According to r2SCAN, polar orthorhombic ZrO₂ (space group Pca2_1) with 6.25% of the cations replaced by Ca and 12.5% by Ta (0 GPa, one Zr₂₆Ta₄Ca₂O₆₄ quasirandom supercell, lowest of the unconstrained ferroelectric switching paths found, 32 formula units) (remark: not checked against measurements) has a ferroelectric switching barrier of 24.4 meV per formula unit.
At the PBE0-D3(BJ)/SMD//B3LYP-D4 level, the aqueous oxidation of the Si-H bond of Si(SiH3)3-H (a cluster model of silicon) by H2O2 (3 further explicit waters, etchant at 1 mol/L, one-step oxidation) (remark: this method missed its lab check; the change with temperature is unreliable) shows a decadic logarithm of the Eyring–Polanyi rate per bond in s⁻¹ at 80 °C with etchant at 1 mol dm⁻³ of -8.4.
At the ωB97M-V/SMD//B3LYP-D4 with 12 explicit outer waters level, the uncharged aqueous species [Au(SO₄)(OH)(H₂O)₂] (square planar, singlet, ligand bound by 1 sulfuryl O; ligand, in any protonation state: sulfate) shows a sum of IAO charges on the outer-shell water molecules of 0.23 e.
At the r2SCAN+rVV10 level, the etch step (*Ge)SiH(OH)2 + H2O(g) → *GeH + SiH(OH)3(g) (H2O breaking the last Si-Ge back bond) on Ge(111), with one H on each top Ge atom (1.25 nm² cell) (remark: its k-points omit Γ, so the gap may be too wide) shows a calculated thin-slab bandgap (before the etch step, surface states included) of 1.48 eV, a calculated band gap of the thin slab at the transition state, including surface states of 1.45 eV and a calculated band gap Eg of the thin slab after reaction (surface states included, any gas-phase product removed) of 1.49 eV.
At the HSE06 level, a N substitutional on O (N(O)) in zirconium silicate [I4₁/amd] (N↑ − N↓ equivalent to 1 μB at q = +4 and 2 μB at q = +3) (remark: it has rearranged away from the named sites; the same atoms are lower as another defect; one charge is never the lowest (negative U)) shows an E(3+/4+) - E_VBM of 3.00 eV and an E_CBM - E(3+/4+) of 3.46 eV.
According to HSE06, the Li–S complex (Li(Ga)–S(O)) in β-gallium oxide [C2/m] (charge -1, spin 1/2, on the Ga site with 4 O at a mean 1.84 Å and the O site with 3 Ga at a mean 1.91 Å, about Cs symmetry, nucleus: O with 3 Ga at 1.83 to 1.95 Å, 2.96 Å from the atom with the most spin, mean of 2 alike) (remark: this charge is never the stable one) has a ¹⁷O isotropic hyperfine coupling constant of -8.41 MHz, a ¹⁷O anisotropic hfi parameter (A∥ − a)/2 of -4.02 MHz, a ¹⁷O quadrupole coupling constant of 5.66 MHz, a ηQ of 0.43, a N↑ − N↓ in the atom's Voronoi cell of 0.023 electrons and an atomic s spin population ρs (PAW sphere) of 0.001 electrons.
At the PBE0-D3(BJ)/SMD//B3LYP-D4 level, the aqueous cleavage of the Ge-H bond of Ge(GeH3)3-H (a cluster model of germanium) by F⁻ with NH4⁺ (with 3 extra waters treated explicitly, 1 mol L⁻¹ preassembled etchant, direct pathway involving no adduct) (remark: this method missed its lab check) shows a G(reactant complex) − G(separated reactants) at 25 °C of 22.4 kJ/mol, a Gibbs free energy of activation for Ge–F bond formation, Ge–H bond cleavage and H transfer at 25 °C relative to the separated reactants of 144.7 kJ/mol and a free energy of the product complex with respect to the isolated reactants at 25 °C of 61.7 kJ/mol.
At the HSE06 ΔSCF on r2SCAN+rVV10 geometries level, an F atom (bonded to Ta, and to Hf of the surface; F-Ta 2.05 Å, F-surface Hf 2.15 Å) of intact adsorbed TaF5 on amorphous HfO2 with 6.7 OH per nm² (coverage 0.84 per nm²) (remark: not checked against measurements; one small patch, and a learned potential made the glass) shows a F 1s binding energy shift with respect to the mean F bonded to Ta in the free TaF₅ molecule (5 atoms) of -2.71 eV.
According to HSE06 on r2SCAN geometries, an O atom (bonded to 3 Ga; 3.17 Å from the defect) at interstitial H (charge +1; as a hydroxyl; nearest metals Ga at 2.5 Å, Ga at 2.6 Å, Ga at 2.8 Å, Ga at 2.9 Å and In at 3.1 Å) in a-In-Ga-O (cation ratio In:Ga = 1:2) (remark: such values missed their lab check; a learned potential made the glass; includes a lasting rearrangement of the glass) has a ¹⁷O NMR quadrupolar coupling parameter C_Q of 6.10 MHz.
At the ωB97M-V without VV10//ωB97X-D3(BJ) level, gaseous SbMe2(OSiMe3) (name: dimethyl(trimethylsiloxo)antimony) (remark: not checked against measurements) shows an electronic contribution to the mean static polarizability of 19.9 Å3.
At the RPBE on PBEsol geometries level, oxygen interstitial at the 60-degree dislocation with a 1/2⟨110⟩ Burgers vector in gold [Fm3̄m] (b = 1/2⟨110⟩, ξ ∥ ⟨110⟩, (111) glide plane, defect repeated periodically every 8.7 Å along the line) (remark: the same calculation in r2SCAN missed its lab check in other metals) shows a defect–dislocation interaction energy, with attraction counted as positive of 0.43 eV.
According to rev-vdW-DF2//r2SCAN+rVV10, the reaction HF(g) → F(surface) + 1/2 H2(g) on initially bare Rh(100), after adsorbing 27.9 F per nm² (1.15 nm² cell) (remark: r2SCAN+rVV10 missed its lab check; a rebuilt layer, which a real surface needn't reach; its electronic state is in doubt; r2SCAN+rVV10's magnetism here may be an artefact) has a cumulative average reaction energy up to this coverage, starting from zero of 0.57 eV.
At the LDA level, polar orthorhombic (Pca21) ZrO2 with Zn on 6.25% of the cation sites and W on 6.25% of the cation sites (stress-free, one quasi-random Zr28Zn2W2O64 cell, uniform polarization reversal with oxygen crossing the cation planes, through Pbcm) (remark: the same calculation in r2SCAN+rVV10 missed its lab check; real films switch at far lower fields) shows an intrinsic coercive field from max. dE/dP along the path, forward switching of 13.6 MV/cm and a backward intrinsic coercive field (maximum-slope estimate from the switching path) of 12.6 MV/cm.
According to G0W0@ωB97X-D3(BJ)//ωB97X-D3(BJ), gaseous As(OH)2 (name: dihydroxoarsenic) (remark: not checked against measurements) has an EB of occupied level 7 (numbered from the HOMO, degenerate levels grouped) of 13.8 eV, an EB of occupied level 8 (numbered from the HOMO, degenerate levels grouped) of 15.1 eV, an EB of occupied level 9 (numbered from the HOMO, degenerate levels grouped) of 15.5 eV, an EB of occupied level 10 (numbered from the HOMO, degenerate levels grouped) of 17.6 eV, an EB of occupied level 11 (numbered from the HOMO, degenerate levels grouped) of 19.9 eV and an EB of occupied level 12 (numbered from the HOMO, degenerate levels grouped) of 20.5 eV.
At the transition-state theory on ωB97M-V//r2SCAN+rVV10 level, the etch step (*N)2(*NH)Si(NH2) + HF(g) + HF(g) → (*N)2(*NH)SiF + HF(g) + NH3(g) (HF replacing NH2, with a second HF as the proton's relay) on β-Si₃N₄ (0001) slab with 6.0 surface NH₂ and 6.0 surface NH per square nanometer (periodic surface cell, 1.50 nm² in area) (remark: r2SCAN+rVV10 missed its lab check on barriers; a higher saddle may lie on the way; the saddle covers only a later part of the step) shows a log10 of the first-order rate constant in s⁻¹ for reaction of the adsorbed reactant at 25 °C of -6.8, a log10 of the first-order rate constant in s⁻¹ for reaction of the adsorbed reactant at 250 °C of 1.6 and a log10 of the first-order rate constant in s⁻¹ for reaction of the adsorbed reactant at 600 °C of 6.1.
At the HSE06 on r2SCAN geometries level, an O atom (bonded to 4 In; to 3 In without the defect; 2.79 Å from the defect) at interstitial H (charge -1; as H on metal; nearest metals In at 1.9 Å, In at 2.0 Å, Zn at 2.7 Å, In at 3.2 Å and In at 3.4 Å) in a-In-Zn-O (cation ratio In:Zn = 5:1) (remark: such values missed their lab check; a learned potential made the glass; usually not the lowest form at this charge) shows a ¹⁷O NMR quadrupolar coupling parameter C_Q of -3.38 MHz.